DFT results

1. tetragonal Zn2Cu (P4/nmm), -1.2% biaxial strain in the (001) plane: PET-OMat-S (machine-learned potential) V/N 13.7 Å³ per atom
2. orthorhombic Al2NP (Pmn2_1), +1% biaxial strain in the (001) plane: AM05 calculated minimum vertical band gap 0.208 eV
3. tetragonal Sc3ZrCu2 (P4/mmm): DFT-HSE06 elastic stiffness c33 124.9 GPa, elastic stiffness c44 42.45 GPa, Poisson's ratio (Hill) 0.288, longitudinal wave velocity of the polycrystalline aggregate 5.197 km s⁻¹, speed of sound (shear waves, polycrystal) 2.836 km s⁻¹, elastic-constant Debye temperature TD 349.1 K
4. monoclinic Ca3MgPAsI2 (Pm): PET-MAD-S 1.6+D3(BJ) (machine-learned potential) formation enthalpy -1.59 eV per atom
5. tetragonal ordered Ta0.5Nb2.5Mo2Rh (I4/mmm): DFT-r2SCAN formation enthalpy -0.24 eV per atom
6. Mg2Zn2STe2Se (Pm): DFT-HSE06 CBM effective mass 0.19 mₑ
7. orthorhombic ordered Ga0.5Al0.5P0.5Sb0.5 (I2_12_12_1): MACE-MPA-0 (machine-learned potential) bulk modulus K 66 GPa
8. tetragonal ordered Ti0.5Hf0.5O2 (I4_1/a): DFT (LDA) V/N 10.2 Å³ per atom
9. trigonal W3SSe5 (P3m1): optB88-vdW density of states within about 0.2 eV of the Fermi energy 0.420 states/eV per atom
10. rhombohedral Ag6TeS6 (R-3m): DFT-r2SCAN (remark: without LO-TO splitting) top zone-centre optical mode 318 cm-1
11. tetragonal MgLa2SiO6 (I4/m), +2.4% biaxial strain in the (001) plane: DFT-PBEsol E(ε) − E(0) 12.83 meV atom⁻¹, average in-plane normal stress (+ tensile, − compressive) 7.466 GPa
12. orthorhombic TiTaNi2Si2 (Amm2): DFT-r2SCAN (remark: without LO-TO splitting) top zone-centre optical mode 422 cm-1